An O atom (bonded to 3 In; 3.14 Å from the defect) at an O vacancy (charge +2; the missing O was bonded to 2 In, 1 Ga and 1 Zn; nearest metals Ga at 2.1 Å, In at 2.2 Å, In at 2.7 Å, Zn at 2.9 Å and Ga at 3.1 Å) in reduced-density amorphous InGaZnO4 (ρ = 4.75 g cm⁻³) was studied in r²SCAN (remark: such values missed their lab check; a learned potential made the glass; includes a lasting rearrangement of the glass), where its ¹⁷O C_Q equals 5.58 MHz and its asymmetry parameter of the nuclear quadrupole interaction equals 0.87.
Within HSE06 on r²SCAN geometries, an O atom (bonded to 1 In, 1 Ga and 1 Zn; 2.90 Å from the defect) at an O vacancy (charge 0; the missing O was bonded to 1 In, 2 Ga and 1 Zn; nearest metals Ga at 1.6 Å, In at 1.6 Å, Zn at 1.9 Å, Ga at 3.2 Å and Ga at 3.2 Å) in amorphous oxide with a metal composition of In:Ga:Zn = 1:2:1 (remark: such values missed their lab check; a learned potential made the glass; includes a lasting rearrangement of the glass) is found to have a ¹⁷O C_Q of 5.36 MHz.
Within LAK on r²SCAN geometries, an O atom (bonded to 1 In, 1 Ga and 1 Zn at 1.80 to 2.12 Å) in amorphous oxide with a metal composition of In:Ga:Zn = 2:1:1 (pristine structure from quench run 6) (remark: such values missed their lab check; a learned potential made the glass) is found to have a ¹⁷O C_Q of 4.79 MHz.
Within LAK on r²SCAN geometries, an O atom (bonded to 4 In; 2.64 Å from the defect) at interstitial H (charge -1; as a hydroxyl; nearest metals In at 2.5 Å, In at 2.6 Å, In at 2.8 Å, In at 2.8 Å and Zn at 3.4 Å) in amorphous oxide with a metal composition of In:Ga:Zn = 10:1:1 (remark: such values missed their lab check; a learned potential made the glass; it may ionize in a larger cell; metals trap two of the electrons, and in HSE06 such forms are almost never as stable as charge +1) is found to have a ¹⁷O C_Q of 1.25 MHz.